Compound & Space group & System & expt. & Method & Remark & Ionisation energy [eV] \\
\hline
InO$_3$Sc (11$\bar{2}$0) & R3c & 10.9 Å film & - & PBE & - & 6.6 \\
BN & P$\bar{6}$m2 & sheet, 2 layers & - & HSE06 & doubtful & 6.6 \\
phenacite-type Ge$_3$N$_4$ (0001) & - & 7.8 Å film & - & SCAN & - & 6.2 \\
BiSbSe$_3$ (1 0 0) & Pnma & 5.8 Å film & - & PBE & - & 5.4 \\
CdF$_4$Zn (1 0 0) & Cmmm & 13.9 Å film & - & RPBE & - & 8.2 \\
GeSiO4 & C2221 & (110) surface, 5.1 Å film & - & PBE+D3 & - & 8.4 \\
WMoS2Se2 & Cm & sheet, 3 layers & - & LDA & - & 5.3 \\
As2Se3 & C2/m & sheet, 1 layer & - & PBE+D3(BJ) & - & 5.1 \\
Nb$_2$Se$_3$ (0 1 0) & P2$_1$/m & 5.2 Å film & - & r2SCAN & - & 4.9 \\
CdZnSe2 & Cm & (010) surface, 8.3 Å film & - & PBE & - & 5.8 \\
MgO & Pm-3n & (001) surface, 3.8 Å film & MgO (Fm-3m): ionisation energy 6.7 eV (MIES) & HSEsol & - & 4.6 \\
HfO$_4$Si (0 1 0) & Cmmm & 6.5 Å film & - & revPBE & - & 7.2 \\
LaLiO$_4$Ti (1 0 0) & P4/nmm & 7.5 Å film & - & r2SCAN & - & 5.3 \\
PtS$_2$Se$_2$Sn & Pm & sheet, 1 layer & - & r2SCAN+rVV10 & doubtful & 5.7 \\
Br$_3$Cs$_2$Na (11$\bar{2}$0) & P$\bar{3}$m1 & 7.1 Å film & - & PBEsol & - & 5.3 \\
GaO$_3$Sc (1 0 0) & C2/m & 6.3 Å film & - & PBE & - & 6.7 \\